First-principles data

crystal & space group & system & method & remark & energy of formation [eV per atom] \\
\hline
Sn$_{3}$Se$_{4}$Te$_{2}$ & P$\bar{3}$m1 & - & DFT-PBEsol & doubtful: it includes the strain energy of another functional's geometry & -0.26 \\
MgTiB$_{4}$ & Pmmm & - & SevenNet-0 (machine-learned potential) & - & -0.62 \\
TiNbAl$_{2}$ & Amm2 & - & DFT-PBEsol & - & -0.36 \\
α-bismuth niobate & - & - & DFT-r2SCAN & - & -2.31 \\
W2TiVS8 & Cmm2 & - & DFT-PBEsol & - & -0.75 \\
PbCdBr4 & P2/m & - & rev-vdW-DF2 & - & -1.10 \\
Ti$_{3}$NbCo$_{8}$ & R3m & - & revPBE & doubtful: it includes the strain energy of another functional's geometry & -0.21 \\
AsTaO4 & Cmmm & started as Cmmm & DFT-PBE & - & -1.96 \\